{"compound": "Y2HgOsO8", "space_group": "Cmmm", "method": "r2SCAN", "Os–O nearest-neighbor distance [Å]": 1.84, "Hg–O nearest-neighbor distance [Å]": 2.00, "Y–O nearest-neighbor distance [Å]": 2.21}